DFT-r2SCAN run on InGaZnO₄ (amorphous, low density, 5.24 g/cm³), Ga atom (bonded to 4 O; 2.41 Å from the defect) at interstitial H (charge -1; as a hydroxyl; nearest metals Ga at 2.4 Å, Zn at 2.5 Å, Ga at 2.6 Å, Zn at 2.6 Å and Zn at 3.0 Å) (remark: such values missed their lab check; a learned potential made the glass; metals trap two of the electrons, and in HSE06 such forms are almost never as stable as charge +1; includes a lasting rearrangement of the glass) finished: gallium-71 quadrupolar coupling C_Q = 36.2 MHz, quadrupole asymmetry parameter η = 0.09